With HSE06, we obtain for Rb2MoO2F4 (Cmc2_1, orthorhombic) a theoretical E_gap of 5.26 eV.